When Br3 Sr1 Tl1 (No. 161) is calculated with r2SCAN, the harmonic mean of the directional hole effective masses is 2.184 m₀ and the max. Γ phonon freq. (computed cell) is 149.4 cm^-1.
When Ca1 Na1 P1 (No. 189) is calculated with PBEsol, the harmonic mean of the directional hole effective masses is 0.438 m₀, the Hill-averaged shear modulus GH is 33.24 GPa, the isotropic Young's modulus in the Voigt–Reuss–Hill (VRH) scheme is 80.19 GPa, the elastic constant C11 is 85.28 GPa and the elastic constant C12 is 24.42 GPa.
When Al5AsSb4 (R3m) is calculated with SG4, the harmonic mean of the directional hole effective masses is 0.183 m₀.
When Ga2 In1 Sb3 (No. 44) is calculated with TASK, the harmonic mean of the directional hole effective masses is 0.066 m₀.